Calculated properties

Nb (Im-3m), helium interstitial at an edge dislocation with Burgers vector b = 1/2⟨111⟩, 1/2⟨111⟩(110) slip system, dislocation line along ⟨112⟩, one defect every 8.0 Å along the dislocation; PBEsol; shortest interatomic distance to He at the core 2.01 Å; Löwdin charge on He at the dislocation core 0.18 e; distance of the lowest-energy site from the dislocation core centre 1.6 Å; excess Voronoi volume of its most stable site in the clean dislocation core 4.8 %
As2Se3 (amorphous), reaction Se-Se + HCl → Se-Cl + H-Se of one molecule with one Se-Se bond, single 2.36 Å Se–Se bond, a low-TS choice, attacked Se linked to 1 Se and 1 As, leaving Se linked to 1 Se and 1 As at an angle of 99° to the bond; rev-vdW-DF2 on r2SCAN+rVV10 geometries (remark: barely checked against measurements; a learned potential made the glass; other bonds change too; probably about 0.2 eV too low, to judge by coupled cluster on molecules; the highest of 2 saddles; a higher saddle may lie on the way); reaction barrier measured from the free molecule and the empty glass 0.64 eV; ETS − E(lowest state of the molecule beside the bond) 0.46 eV
reaction SiI2N(C(CH3)(NCH3))(CH3)* → SiIN(C(CH3)(NCH3))(CH3)* + I* on Ni/Si-terminated NiSi(010) (axes b < a < c); harmonic transition-state theory on RPBE//rev-vdW-DF2; log10 k_fwd (s⁻¹) at 200 °C 12.0; log10 k_fwd (s⁻¹) at 300 °C 12.1; log10 k_fwd (s⁻¹) at 400 °C 12.1; log10 of the reverse reaction rate per site in s⁻¹ at unit coverages and 300 °C 5.3
a Si dangling bond (backed by three Si) near the interface of HfSiO4 on Si(001), 0.6 Å into the Si from interface 1, the upper (001) face of Si against HfSiO4, total charge 0, reaction: Si-H + HCl → Si-Cl + H2; HISS (remark: one path at one site in one model; not checked against measurements); forward energy barrier 0.52 eV; activation energy for the reverse reaction, Ea,r 1.26 eV; reaction energy ΔEr (EFS − EIS) -0.75 eV
m-phase HfO2(001) contacted on both sides by Ti3AlC(001), added Nb atom (bonded to 4 O at 1.92 to 2.69 Å and 1 Al at 2.65 Å; 2.2 Å into the monoclinic HfO2(001) from the electrode's outer plane) at Nb on Hf's site (2.2 Å into the monoclinic HfO2(001) from the electrode's outer plane) in a stack; r2SCAN ΔSCF (remark: atoms' shifts narrowly missed their lab check; one small model of the interface; the stack's own moments are left out; a final state screened by an electron from the metal, up to 1 eV under the poorly screened one; the oxide's binding energies are probably too high); Nb 3d binding energy relative to gas-phase NbF5 (solid referenced to the Fermi level, gas to the vacuum level) -13.01 eV
monoclinic HfO2 (P21/c), Sc_Hf–C_O complex, charge +2, spin 1/2, on the O site with 3 Hf at a mean 2.08 Å, about C1 symmetry, nucleus: Hf with 7 O at 2.07 to 2.21 Å, 2.9 Å from the atom with the most spin; HSE06 (remark: the isotropic part lacks core polarization); smallest-magnitude principal value of the ¹⁷⁷Hf hyperfine tensor 15.8 MHz; intermediate-magnitude principal value of the ¹⁷⁷Hf hyperfine tensor 16.0 MHz; ¹⁷⁷Hf HFC principal value Aii (greatest in magnitude) 21.9 MHz
gaseous Hf(GeH3)(NMe2)3, name: tris(dimethylamido)(germyl)hafnium; G0W0@ωB97X-D3(BJ)//ωB97X-D3(BJ) (remark: not checked against measurements); ionisation energy of occupied level 13, counted from the highest, degenerate levels grouped 20.0 eV; ionisation energy of occupied level 14, counted from the highest, degenerate levels grouped 23.0 eV; ionisation energy of occupied level 15, counted from the highest, degenerate levels grouped 27.2 eV
hafnon (HfSiO4), Fe_Hf defect, charge -2, spin 2, about D2d symmetry, nucleus: Fe with 8 O at 2.16 to 2.39 Å, part of the defect and with the most spin; PBEsol on HSE06 geometries; integrated spin magnetization in the atom's Voronoi volume 3.656 electrons
gallium zinc oxide (amorphous, 2 Ga per 1 Zn), O atom (bonded to 2 Ga and 1 Zn; 3.48 Å from the defect) at interstitial H (charge -1; as a hydroxyl; nearest metals Zn at 2.2 Å, Zn at 2.5 Å, Ga at 2.5 Å, Ga at 2.7 Å and Ga at 2.7 Å); HSE06 on r2SCAN geometries (remark: such values missed their lab check; a learned potential made the glass; the structure isn't a minimum in HSE06; metals trap two of the electrons; includes a lasting rearrangement of the glass); C_Q (e²qQ/h) of ¹⁷O 5.41 MHz
amorphous Al2O3 film with W(110) top and bottom electrodes and 6.2 × 10¹⁴ cm⁻² of extra oxygen, W atom (bonded to 1 O at 2.24 Å and 10 W at 2.65 to 3.28 Å; bonded to the added W; in the electrode's outer plane) at W on Al's site (2.4 Å into the amorphous Al2O3 from the electrode's outer plane) in a stack; LAK ΔSCF on r2SCAN geometries (remark: atoms' shifts narrowly missed their lab check; one small model of the interface; the stack has a lower, rebuilt form; includes a wider rearrangement of the stack); EB(W 4f, with defect) − EB(W 4f, same atom without defect) -0.15 eV
one Ni adatom on adsorbate-free wurtzite ZnO(10-10); transition-state theory on r2SCAN+rVV10 (remark: this method missed its lab check on barriers; the adatom is metastable, as it's lower once it enters or rearranges the surface); per-path rate constant for hopping in the lowest-barrier direction at 25 °C 2.1e+07 s⁻¹; per-path rate constant for hopping in the lowest-barrier direction at 100 °C 2.4e+08 s⁻¹; per-path rate constant for hopping in the lowest-barrier direction at 250 °C 4e+09 s⁻¹; per-path rate constant for hopping in the lowest-barrier direction at 400 °C 1.9e+10 s⁻¹
self-trapped holes (a peroxide at charge +2) in amorphous In-Ga oxide (In:Ga = 1:5), on atoms at most a few Å from an O site at the VB maximum, starting bond distances to Ga/Ga/In = 1.85/1.90/2.23 Å; HISS (remark: a learned potential made the glass; not checked against measurements, and a related check on crystals missed; a single hole may be bound too weakly; one site in one model); defect correlation energy U_eff -0.84 eV